| Compound | Space group | System | Theory | Result |
|---|---|---|---|---|
| (111) MgLi6Te4 surface | Fd-3m | - | HSE06, as a correction to r2SCAN+rVV10 | ionization energy I from DFT-HSE06 5.12 eV; depth of the HSE06 conduction band minimum below the vacuum level 1.82 eV |
| AlAgP2S6 | P-31c | - | r2SCAN+rVV10 | modulus of rigidity (G) 20 GPa; modulus of elasticity 49 GPa |
| IrOsNbMg | F-43m | - | r2SCAN | crystal density 13.52 g cm⁻³; formation energy ΔE_cp relative to the most competing phases -16 meV/atom; cohesive energy (E_coh) 6.29 eV atom⁻¹; electronic DOS g(E_F) 0.02 per eV per atom |
| Ba4AsTe2Br | I4/mmm | neutral missing As atom (v(As)) | r2SCAN+rVV10 | change in total cell magnetization due to one vacancy 0.91 Bohr magnetons |